| Formula | Space group | Theory | Remark | Mixing enthalpy with respect to P63mc ZnO and P63mc MgO [meV atom⁻¹] |
|---|---|---|---|---|
| orthorhombic Mg₂O₃Zn | Cmc2₁ | r2SCAN+D4 | doubtful: it includes the strain energy of another functional's geometry | -4.147 |